Simulation summary

When an O atom (neighbours Ga at 1.82 Å (which has 4 O), Zn at 1.98 Å (4 O), In at 2.04 Å (5 O); 2.95 Å from the defect) at interstitial H (charge -1; as H on metal; nearest metals In at 1.8 Å, Ga at 2.8 Å, In at 3.1 Å, In at 3.1 Å and Zn at 3.2 Å) in a-InGaZnO4 at a low density of 4.75 g/cm³ is calculated with DFT (r2SCAN) (remark: not checked against measurements; a learned potential made the glass; usually not the lowest form at this charge; without the cell's charged background, about 0.2 eV higher per unit of positive charge; with the core hole its sign may differ), the O 1s binding energy shift without final-state effects, relative to the O average in the defect-free film is -0.72 eV and the O 1s binding energy shift in the initial-state approximation, relative to the same atom without the defect is -0.95 eV.